DFT results

With r2SCAN, we obtain for a tin substitutional on zinc in ZnSe (charge +2) (remark: such values missed their lab check, which had only other elements) an initial-state Se 3d BE shift vs. the perfect crystal (avg. of 4 atoms, 2.6 Å from defect center) of 1.43 eV and an initial-state Zn 2p BE shift vs. the perfect crystal (avg. of 11 atoms, 4.1 Å from defect center) of 0.76 eV.